DFT results

Compound; Case; Method; Remark; log10 of the forward rate constant from the adsorbed state (s⁻¹) at 400 °C
a-SiO₂ (4.1 OH/nm²); "reaction O-[C6H15Si]* + MoCl5 → O-MoCl4* + [C6H15Si]Cl at a full inhibitor layer of butyl(dimethylamino)dimethylsilane (bound by SiMe2(nBu)(NMe2) + H* → SiC6H15* + C2H7N; 2.1 per nm²), 1.45 nm² supercell, gas pressure 10 Pa"; transition-state theory on HSE06-D3(BJ)//r2SCAN+rVV10; "not checked against measurements; an unconfirmed saddle; one patch of a glass that a learned potential made; the slab has a lower form; with estimated vibrations"; -6.5